wurtzite gallium nitride (space group No. 186), Li–As complex (Li_Ga–As_N), ground-state structure at each charge state q
functional: DD-r2SCAN
remark: not checked against measurements
lowest principal value of the elastic dipole tensor for q = -1, E_F = E_VBM (positive = expansive): 12.3 eV
intermediate principal value of the elastic dipole tensor (positive = expansive) for charge state -1, Fermi level at the VBM: 20.8 eV
most positive principal value of the elastic dipole tensor for charge state -1, Fermi level pinned at the VBM (positive for an expansive defect): 20.8 eV

zinc-blende aluminum phosphide (space group No. 216), Li interstitial, at the chemical-potential limit giving the lowest formation energy, Δμ(Li) = -0.73 eV (elemental reference)
functional: r2SCAN with HSE06 band edges + a hydrogenic model with r2SCAN's band mass
remark: a lower state may be missing; not checked against measurements
defect formation energy at the valence band maximum (q = 0): 1.18 eV